## Cs2SnF6 (P-3m1)
the RPA on the volume (on PBE's orbitals) results
volume by the RPA: 19.13 Å³ per atom

## hexagonal Re2Hf3Si3C (P63/mcm)
DFT-r2SCAN results
net moment: 0.00 μB per atom

## tetragonal Pt5FeMn4 (P4/m)
DFT-r2SCAN results
net moment: 0.00 μB per atom

## Co3P (Pnma)
DFT-r2SCAN results
largest atomic moment: 1.38 μB
magnetisation: 0.95 T
size of the spin polarisation at Fermi level: 31 %
lead of parallel spins over the best other order: 29 meV per magnetic atom

## tetragonal FeAgRbF6 (P4/nmm)
DFT-HSE06 results
band gap by HSE06: 2.36 eV

## orthorhombic RuTiLiO4 (Imm2)
DFT-r2SCAN results
density: 5.09 g/cm³
energy above competing phases: 49 meV/atom
cohesive energy: 5.68 eV/atom

## rhombohedral AuNa5F4 (R-3m)
r2SCAN+rVV10 results
calculated band gap: 0.00 eV

## monoclinic In2ZnI4 (P21)
r2SCAN+rVV10 results
volume: 38.1 Å³ per atom